Simulation summary

Al3Cu2 (P-3m1) was studied in r2SCAN+rVV10, where its average DOS within approximately ±0.4 eV of the Fermi level equals 0.224 states/eV per atom.

Within r²SCAN, a neutral Al vacancy (next to 4 Al, 1 Nb and 7 Ti) in Ti5NbAl6 (Immm) (36-atom cell) is found to have an average DOS within approximately ±0.4 eV of the Fermi level of 0.760 states/eV per atom.

Y9Sn3PTe5 (C2) (far pair) was studied in r2SCAN+SOC, where its average DOS within approximately ±0.4 eV of the Fermi level equals 0.264 states/eV per atom.

Neutral H_i in A15 W3Si (Pm-3n) (32-atom cell) was studied in mBEEF, where its average DOS within approximately ±0.4 eV of the Fermi level equals 0.424 states/eV per atom.

A neutral S vacancy (site 2 of 4) in TaNb2MoS8 (Pmm2) (24-atom cell) was studied in optB88-vdW, where its average DOS within approximately ±0.4 eV of the Fermi level equals 0.452 states/eV per atom.

Within mBEEF, Cl substituting for O in Ra2CaPtO6 (Fm-3m) (1 in 24) is found to have an average DOS within approximately ±0.4 eV of the Fermi level of 0.657 states/eV per atom.

In substituting for Y (17-fold site) in YSi3 (I4/mmm) (1 in 8) was studied in HSE06, where its average DOS within approximately ±0.4 eV of the Fermi level equals 0.292 states/eV per atom.

SrMg4Pd2 (P42/mnm) was studied in HISS, where its average DOS within approximately ±0.4 eV of the Fermi level equals 0.352 states/eV per atom.